Calculated properties

Task: estimate the r2SCAN+rVV10 result for a cluster of 2 tantalum atoms on adsorbate-free CoSi2(111) whose surface is a Si-Co-Si trilayer (energetically preferred flat adsorption geometry).
Answer: shortest Ta-Ta internuclear distance in the cluster 2.55 Å, nearest-neighbor distance to a surface Co atom 2.25 Å, Σq_Bader over the cluster atoms 1.42 e, sum of the Hirshfeld spin moments of the cluster atoms 1.0 μB and metal–support adhesion energy of the whole cluster, with the free cluster held in its adsorbed shape (positive if bound) 11.55 eV

Q: What does r²SCAN give for the 12 O atoms (those within 4 Å of the defect) at an O vacancy holding one H (charge +1; as H on metal; the missing O was bonded to 2 In and 2 Zn; nearest metals Zn at 1.9 Å, In at 2.3 Å, Zn at 2.6 Å, In at 2.7 Å and Zn at 3.1 Å) in amorphous indium zinc oxide with an atomic In:Zn ratio of 1:2 (remark: not checked against measurements; a learned potential made the glass; without the cell's charged background, about 0.2 eV higher per unit of positive charge)?
A: The initial-state ⟨EB(defect) − EB(no defect)⟩ for the O 1s level of the same atoms is 0.13 eV.

Task: estimate the r2SCAN molecular dynamics result for one impact of a neutral 35 eV Ar atom on free monolayer of h-BN (incident along the normal, on a line that passes 0.71 Å from B at the top and 0.73 Å from N at the top, slab at 0 K, depths below the host's highest atom, negative above it) (remark: one trajectory, not a mean).
Answer: ΔE_pot at 1 fs -0.03 eV, ΔE_pot at 6 fs 0.17 eV, ΔE_pot at 11 fs 1.94 eV, ΔE_pot at 16.4 fs 9.36 eV, ΔE_pot at 21.9 fs 16.11 eV and ΔE_pot at 25.6 fs 14.34 eV

Q: What does rev-vdW-DF2 give for TiBr on Al-terminated Al3Ti(110) with 5.7 preadsorbed Al(CH3) per nm² (slab cell with a surface area of 1.4 nm²) (remark: the layer rearranges into a lower form than its reference; the search may have missed a lower arrangement of the layer)?
A: The net adsorbate charge (Bader partitioning of the electron density) is 0.30 e, the change in work function due to adsorption is 0.30 eV and the highest-frequency harmonic mode of the adsorbate is 341 cm^-1.

Task: estimate the ωB97M-V/SMD//B3LYP-D4 with 12 explicit outer waters result for [Pb(C6H4O2)2]2- (solvent: water) (seesaw, singlet, ligand bound by 4 phenolic O; ligand, in any protonation state: catecholate).
Answer: combined IAO charge of all outer-sphere H2O molecules -0.69 e

Q: What does r2SCAN + Landauer transport give for the Mg-doped Σ7 (0001) twist grain boundary of hcp Ru (substitutional at Ru site, 0.75 solute atoms/nm²) (remark: this method missed its lab check on pure metals' clean boundaries; may not be converged)?
A: The ΔγGB (specific resistance change from the clean GB) is 0.054 fΩ m², the area-specific resistance is 0.681 fΩ m², the average electron reflection coefficient is 53.4 % and the Landauer–Büttiker conductance per unit area is 0.7849 ×10¹⁵ S/m².

Q: What does HSE06 ΔSCF on r2SCAN geometries give for an In atom (neighbours O at 2.03, 2.07, 2.15, 2.22 and 2.27 Å; nearest metal Ga at 3.01 Å; 2.2 Å from the defect) at an O vacancy (charge +2; the missing O was bonded to 1 In, 1 Ga and 1 Zn; nearest metals Zn at 1.9 Å, In at 2.2 Å, Zn at 2.5 Å, Ga at 3.1 Å and Zn at 3.4 Å) in amorphous InGaZnO4 generated with a cooling rate of 270 K/ps (remark: not checked against measurements; a learned potential made the glass; includes a lasting rearrangement of the glass; without the cell's charged background, about 0.2 eV higher per unit of positive charge)?
A: The In 3d XPS binding energy shift vs. the mean over In atoms in the defect-free film is 0.14 eV.

Q: What does PBEsol on r2SCAN geometries give for a substitutional La impurity at the Zr site in ZrN (zirconium(III) nitride) (Fm-3m) (rich limits from the elemental reference phases or the onset of spontaneous vacancy formation, neglecting secondary compound phases) (remark: not checked against measurements)?
A: The La impurity formation energy in the Zr-rich limit, referenced to bulk La is 1.73 eV and the La impurity formation energy in the N-rich limit, referenced to bulk La is -1.24 eV.

Task: estimate the PBEsol on HSE06 geometries result for a substitutional F impurity at the O site neighboring a substitutional P impurity at the Si site in sinoite (disilicon dinitride oxide) (charge +1, spin 1/2, about C1 symmetry, nucleus: O with 2 Si at 1.61 to 1.63 Å, 2.98 Å from the atom with the most spin).
Answer: Fermi contact hyperfine coupling a_iso of ¹⁷O -4.47 MHz, anisotropic ¹⁷O hyperfine coupling constant b (A∥ = a + 2b) -2.80 MHz, ¹⁷O quadrupolar coupling constant CQ -4.88 MHz and atomic spin population (Voronoi partitioning) 0.030 electrons

Q: What does HSE06 on r2SCAN geometries give for an In atom (bonded to 6 O; to 5 O without the defect; 3.83 Å from the defect) at interstitial H (charge -1; as H on metal; nearest metals Zn at 1.6 Å, In at 1.9 Å, In at 3.0 Å, In at 3.4 Å and In at 3.5 Å) in amorphous In-Ga-Zn oxide (In:Ga:Zn = 3:1:1) (remark: such values missed their lab check, which had only other elements; a learned potential made the glass; usually not the lowest form at this charge)?
A: The C_Q(¹¹⁵In) is -183 MHz.

Q: What does G0W0@ωB97X-D3(BJ)//ωB97X-D3(BJ) give for gaseous BEtCl2 (name: dichloro(ethyl)borane)?
A: The binding energy of occupied level 7, counted from the highest, with levels of like energy grouped is 14.8 eV, the binding energy of occupied level 8, counted from the highest, with levels of like energy grouped is 15.7 eV and the binding energy of occupied level 9, counted from the highest, with levels of like energy grouped is 17.1 eV.

Q: What does ωB97M-V/C-PCM//B3LYP-D4 give for H3PO4 attack on Ge(OH)3-Cl with Ge–Cl cleavage in water (explicit solvation by 3 further H2O, 1 mol dm⁻³ etchant, by an associative mechanism) (remark: this method missed its lab check)?
A: The ΔG‡ at 25 °C (maximum rise in G from the reactants or any prior minimum) is 43.4 kJ mol⁻¹ and the log10 of the Eyring rate constant per bond (s⁻¹) at 25 °C and 1 M etchant is 5.2.

Task: estimate the RPBE + transition-state theory with a kT/h prefactor result for an O vacancy near the interface of orthorhombic HfO2(100) on amorphous SiO2 (1.9 Å into the amorphous SiO2 from interface 1, total charge 0, reaction: Si-Si + H2O → Si-OH + H-Si) (remark: one path at one site in one model; the bonds that change differ from those named; not checked against measurements).
Answer: log10 of the zero-point-energy-corrected forward reaction frequency in Hz (s⁻¹) at 125 °C -14.2, log10 of the zero-point-energy-corrected forward reaction frequency in Hz (s⁻¹) at 400 °C -2.9, common logarithm of the zero-point-corrected back-reaction rate in s⁻¹ at 125 °C -3.3 and common logarithm of the zero-point-corrected back-reaction rate in s⁻¹ at 400 °C 3.5

Task: estimate the r2SCAN with semicore states result for a Zn atom (bonded to 4 O at 1.90 to 2.05 Å) in a-InGaZnO (In:Ga:Zn = 1:1:2) (quenched, defect-free, sample ID 8) (remark: such values missed their lab check; a learned potential made the glass).
Answer: ⁶⁷Zn NQCC (C_Q) 23.3 MHz

Q: What does DFT-LDA give for Ga-substituted perovskite BaTiO3 (1 Ga_Ti + 1 H_i per 8 f.u.) (stress-free P1 cell, most stable ordering found, pseudocubic frame with a ≤ b ≤ c) (remark: not checked against measurements; the cell is polar, so this may be a frozen ferroelectric's response; includes local shifts around the defects)?
A: The P_ion (formal charges) is 13.6 μC/cm2.

Q: What does PBEsol ΔSCF on HSE06 geometries give for a Si atom (bonded to 4 O at 1.60 to 1.64 Å; 3.1 Å from the defect's centre; 4.9 Å into the amorphous SiO2 from the interface) at an O vacancy (charge +2; 3.1 Å into the amorphous SiO2 from the interface) in a stack of amorphous Al2O3 on amorphous SiO2 (remark: atoms' shifts narrowly missed their lab check; one small model of the interface; atoms move off their sites; the frozen core made Si's shifts 12% too large in test molecules)?
A: The core-hole screening contribution to the Si 2p shift with respect to the same atom in the absence of the defect is -0.03 eV.